Calculated properties

[r²SCAN ΔSCF on r²SCAN+rVV10 geometries] distorted cubic TaN(100) without adsorbates, surface Ta atom (bonded to 5 N, and to O of the adsorbate; 0.6 Å below the adsorbate-free surface's top heavy atom) beside intact adsorbed MeOH, surface concentration Γ = 0.65 nm⁻² (remark: its lab check passed, but had no case like this; the thin slab distorts; the surface is metastable, as it has a lower form; the slab is probably too thin, so it may be 0.4 eV off): Ta 4f7/2 chemical shift referenced to the substrate's own Ta 4f7/2 line = -0.09 eV, initial-state Ta 4f7/2 chemical shift referenced to the substrate signal = -0.22 eV, Ta 4f7/2 XPS shift due to final-state effects, measured from the substrate's own peak = 0.13 eV